Calculated properties

We ran r²SCAN+D4 on neutral Ag_i in LiAgCl2 (lithium silver chloride) (space group P-4m2, no. 115) (periodic cell with 32 atoms) and found that its cell spin magnetic moment is 1 Bohr magnetons and its largest on-site spin moment is 0.128 Bohr magnetons. When a neutral Gd vacancy (site 1 of 2) in Gd2V2O7 (space group P-1) (44-atom cell) is calculated with DFT (PBEsol) (remark: not the ground state), the cell spin magnetic moment is 54 Bohr magnetons and the largest on-site spin moment is 6.869 Bohr magnetons. When Lu_Ca in CaPtF6 (calcium platinum fluoride) (space group R-3, no. 148) (on 1 of 4 sublattice sites) is calculated with WC, the cell spin magnetic moment is 1 Bohr magnetons and the largest on-site spin moment is 0.209 Bohr magnetons. We ran mTASK on Y_Ba in NaBaCoH6 (sodium barium cobalt hydride) (space group F-43m, no. 216) (on 1 of 4 sublattice sites) (remark: doubtful) and found that its cell spin magnetic moment is 1 Bohr magnetons. When neutral Se_Mo in ordered W0.5Mo0.5Se2 (space group R3m, no. 160) (periodic cell with 24 atoms) is calculated with DFT (PBEsol) (remark: doubtful: the moment doesn't fit the electron count, so bands are partly filled on this k-mesh), the cell spin magnetic moment is 0.625 Bohr magnetons and the largest on-site spin moment is 0.265 Bohr magnetons. When W_Cr (site 1 of 2) in Cr3Mn3O8 (chromium manganese oxide) (space group C2/m, no. 12) (on 1 of 6 sublattice sites) is calculated with r²SCAN+rVV10 (remark: not the ground state; doubtful: the moment doesn't fit the electron count, so bands are partly filled on this k-mesh), the cell spin magnetic moment is 40.88 Bohr magnetons and the largest on-site spin moment is 4.124 Bohr magnetons. We ran r²SCAN+D3(BJ) on W_Ga in 2H-GaAs (on 1 of 24 sublattice sites) and found that its cell spin magnetic moment is 1 Bohr magnetons and its largest on-site spin moment is 0.665 Bohr magnetons. When Bi_Pb in NaPbIrH6 (sodium lead iridium hydride) (space group F-43m, no. 216) (on 1 of 4 sublattice sites) is calculated with DFT (PBEsol) (remark: doubtful), the cell spin magnetic moment is 0.332 Bohr magnetons and the largest on-site spin moment is 0.028 Bohr magnetons. We ran PBEsol+D3(BJ) on neutral V_As (site 1 of 3) in Al6GaP4As3 (space group R3m, no. 160) (periodic cell with 42 atoms) (remark: doubtful: the moment doesn't fit the electron count, so bands are partly filled on this k-mesh) and found that its cell spin magnetic moment is 0.750 Bohr magnetons and its largest on-site spin moment is 0.066 Bohr magnetons. We ran DFT (r2SCAN) on neutral V_Mg in Mg2MnSe3 (magnesium manganese selenide) (space group Cm, no. 8) (periodic cell with 30 atoms) (remark: not the ground state) and found that its cell spin magnetic moment is 23 Bohr magnetons and its largest on-site spin moment is 4.324 Bohr magnetons. We ran rev-vdW-DF2 on Ga_Be in ordered BeCl1.5I0.5 (space group Cm, no. 8) (on 1 of 12 sublattice sites) and found that its cell spin magnetic moment is 1 Bohr magnetons and its largest on-site spin moment is 0.340 Bohr magnetons. When Zn substituting for In in InAl4P2As3 (space group I-4m2) (1 in 5) is calculated with r²SCAN+rVV10 (remark: doubtful: the moment doesn't fit the electron count, so bands are partly filled on this k-mesh), the cell spin magnetic moment is 0.630 Bohr magnetons and the largest on-site spin moment is 0.042 Bohr magnetons. When neutral Li_Cd in hexagonal CdLiBO3 (periodic cell with 36 atoms) is calculated with DFT (r2SCAN), the cell spin magnetic moment is 0.926 Bohr magnetons and the largest on-site spin moment is 0.071 Bohr magnetons. When neutral Vac_O (site 3 of 8) in HfTi2VO8 (hafnium titanium vanadium oxide) (space group Cm, no. 8) (periodic cell with 36 atoms) is calculated with SOGGA11, the cell spin magnetic moment is 5 Bohr magnetons and the largest on-site spin moment is 1.526 Bohr magnetons. When Ag_Mo in alpha-MoO3 (space group Pnma, no. 62) (with 12.5% silver) is calculated with rVV10 (remark: doubtful: the moment doesn't fit the electron count, so bands are partly filled on this k-mesh), the cell spin magnetic moment is 1.923 Bohr magnetons and the largest on-site spin moment is 0.874 Bohr magnetons. When Cd_Y in scheelite-type VYO4 (space group I41/a, no. 88) (on 1 of 4 sublattice sites) is calculated with DFT (r2SCAN) (remark: doubtful), the cell spin magnetic moment is 1 Bohr magnetons.